DFT results

Q: What does DFT-PBE give for VMoN2 [P-3m1]?
A: The D(E) averaged from about 0.4 eV below to about 0.4 eV above EF is 0.477 states/eV per atom.

Q: What does SCAN give for C1 Hf1 N1 Zr1 [No. 123]?
A: The D(E) averaged from about 0.4 eV below to about 0.4 eV above EF is 0.226 states/eV per atom.

Q: What does DFT-PBE give for Ge1 Si1 W1 [No. 59] (periodic 2/2 multilayer)?
A: The D(E) averaged from about 0.4 eV below to about 0.4 eV above EF is 0.218 states/eV per atom, the modulus of rigidity (Hill average) is 157.0 GPa, the modulus of elasticity (Hill average) is 370.6 GPa, the Poisson's ratio (Voigt–Reuss–Hill average) is 0.180, the speed of sound (longitudinal, polycrystalline) is 6.098 km/s and the transverse acoustic velocity vT in polycrystalline form is 3.808 km/s.

Q: What does DFT (LDA) give for Cr1 Mo1 N2 [No. 156] (periodic 4/4 multilayer)?
A: The D(E) averaged from about 0.4 eV below to about 0.4 eV above EF is 0.534 states/eV per atom.

Task: estimate the DFT-PBEsol result for HfMoN2 [P-6m2].
Answer: D(E) averaged from about 0.4 eV below to about 0.4 eV above EF 0.541 states/eV per atom

Task: estimate the DFT-PBEsol result for rock-salt ZrN [No. 225].
Answer: D(E) averaged from about 0.4 eV below to about 0.4 eV above EF 0.321 states/eV per atom

Task: estimate the PBE+D3(BJ) result for Cu1 Hg1 Li2 Sb2 [No. 156] (periodic 4/4 multilayer).
Answer: D(E) averaged from about 0.4 eV below to about 0.4 eV above EF 0.303 states/eV per atom

Task: estimate the DFT-PBE result for orthorhombic NiGe.
Answer: D(E) averaged from about 0.4 eV below to about 0.4 eV above EF 0.335 states/eV per atom